Calculated properties

With PBEsol, we obtain for SrMg4Zn [Cmcm] an electrical resistivity at 300 K of 12 μΩ-cm.

Calculations on Al₃CuLa [I4mm, no. 107] with PBEsol yield an electrical resistivity at 300 K of 13 μΩ-cm.